DFT results

tetragonal Zn2HgCdS4 [P-42m] ([110]–[001] shear strain: +5.4%) was studied in SOGGA (remark: without LO-TO splitting), where its highest Γ-point phonon frequency equals 307 cm-1.
Within rVV10, 1T-VSe2 [P-3m1] is found to have a volume of 21 Å³ per atom.